Al1 Cl4 N1 [#12]
functional: hybrid DFT (HSE06)
computed smallest direct band-gap energy Eg,dir: 4.33 eV

ErBiO₃ (erbium bismuth oxide) [#161]
functional: DFT (r2SCAN)
cell volume per atom: 15.5 Å³ per atom